r²SCAN+rVV10 predicts that a cubic CaSe(100)/orthorhombic La4O4Se3(010) stack, fit 2 has a work of separation of 0.782 J/m², a shortest distance across of 2.35 Å and an interface dipole of 1.17 eV.

r²SCAN+rVV10 gives an orthorhombic RuP2(010)/rhombohedral Ga2O3(0001) stack a work of separation of 0.674 J/m², a shortest distance across of 2.41 Å and an interface dipole of -0.761 eV.

r²SCAN+rVV10 gives a tetragonal PrSF(001)/tetragonal Ca2ZnN2(001) stack a work of separation of 0.634 J/m², a shortest distance across of 3.07 Å and an interface dipole of 2.13 eV.

r²SCAN+rVV10 gives a rhombohedral CaSnO3(01-12)/hexagonal ZnO(10-10) stack a work of separation of 1.23 J/m², a shortest distance across of 1.98 Å and an interface dipole of -0.952 eV.

r²SCAN+rVV10 predicts that a tetragonal Ca2ZnN2(001)/cubic ZnTe(110) stack has a work of separation of 0.590 J/m², a shortest distance across of 1.94 Å and an interface dipole of -1.92 eV.

r²SCAN+rVV10 predicts that a hexagonal La(0001)/rhombohedral MgTiO3(0001) stack (remark: this method failed a lab check: work of separation) has a work of separation of 1.79 J/m².

r²SCAN+rVV10 gives Pnma GdGaO3(110) on P63mc ZnO(10-10) a work of separation of 1.74 J/m², a shortest distance across of 1.95 Å and an interface dipole of -1.16 eV.

r²SCAN+rVV10 gives a cubic Au(111)/orthorhombic Ga(001) stack a work of separation of 1.83 J/m², a shortest distance across of 2.49 Å and a contact potential of 1.06 eV.

r²SCAN+rVV10 predicts that I4/mcm Ta2B(001) on P4/mmm MnPd(001) has a work of separation of 3.89 J/m², a shortest distance across of 2.68 Å and a contact potential of 0.713 eV.

r²SCAN+rVV10 predicts that Pd(111) on a LiGaO2(010) (β-NaFeO2 type) substrate (remark: this method failed a lab check: a work of adhesion's change between two substrates) has a work of separation of 1.35 J/m², a work of adhesion (at most twice the metal's surface energy) of 1.35 J/m² and a contact angle of 107 degrees.

r²SCAN+rVV10 predicts that an orthorhombic ScGe(111)/hexagonal Ru(0001) stack has a work of separation of 3.57 J/m², a shortest distance across of 2.39 Å and a contact potential of -0.982 eV.

r²SCAN+rVV10 predicts that a cubic Pt(100)/cubic Cu3VSe4(100) stack (remark: this method failed a lab check: work of separation) has a work of separation of 1.61 J/m².

r²SCAN+rVV10 gives a tetragonal VNi3(101)/tetragonal MoSi2(101) stack, fit 3 a work of separation of 4.62 J/m², a shortest distance across of 2.14 Å and a contact potential of -0.491 eV.

r²SCAN+rVV10 gives a tetragonal BaHfN2(001)/cubic GaAs(100) stack a work of separation of 1.29 J/m², a shortest distance across of 1.96 Å and an interface dipole of -3.53 eV.

r²SCAN+rVV10 gives a cubic NaH(100)/tetragonal BaHCl(001) stack a work of separation of 0.210 J/m², a shortest distance across of 2.77 Å and an interface dipole of -0.513 eV.

r²SCAN+rVV10 gives a cubic Co2MnGe(110)/cubic Na2Se(110) stack, fit 2 (remark: this method failed a lab check: work of separation) a work of separation of 0.918 J/m².